Within PET-OMAD-S (machine-learned potential), Pd₅PtGe₃ (Amm2, No. 38) (+3% biaxial strain in the (001) plane) is found to have a V/N of 15.2 Å³/atom.

Within PET-MAD-S 1.6 (machine-learned potential), ordered Al₀.₅Ga₀.₅As (Pmn2₁, No. 31) is found to have a ΔE vs. P3m1 order of 0.805 meV atom⁻¹.

Within PBEsol, TaSbO₅ (Cmmm, No. 65) is found to have a bulk modulus B of 137 GPa.

ordered Mg₀.₈Zn₀.₂Se (I4/m, No. 87) was studied in MACE-MPA-0 (machine-learned potential), where its V/N equals 20.5 Å³/atom.

Within GLLB-SC, ScInYGaN₄ (P2/m, No. 10) (+1.6% uniaxial strain along [100], other dimensions held) is found to have a calculated band gap of 0.74 eV.

Within optB88-vdW, ordered WS₁.₅Te₀.₅ (Imm2, No. 44) (remark: doubtful: it includes the strain energy of another functional's geometry) is found to have a ΔH_f of -0.74 eV per atom.

Within HSE06@PBE, Pb₄SSe₂Te (Pm, No. 6) is found to have a calculated band gap of 0.34 eV.

Within PBE+D3(BJ), Ga₃SeS₂ (C2/m, No. 12) is found to have a hole effective mass (harmonic mean over directions) of 0.327 mₑ.

Within LDA, BST50 (BaSrTi₂O₆) (I4mm, No. 107) (+3% shear strain between [001] and [100]) is found to have a hole effective mass (harmonic mean over directions) of 1.133 mₑ.

Sn9Si3O16 (C222) (-3% biaxial strain in the (001) plane) was studied in PBEsol (remark: doubtful), where its electron effective mass m* equals 0.44 mₑ.

Within GW (G0W0 from PBE), MgZnHfSnO₆ (R3, No. 146) (+2.4% uniaxial strain along [0001]) is found to have a calculated band gap of 4.86 eV.

HfReS₂Se₂ (P6̄m2, No. 187) (+3.6% biaxial strain in the (0001) plane) was studied in PBE, where its DOS near E_F (about ±0.2 eV) equals 0.356 states/eV per atom.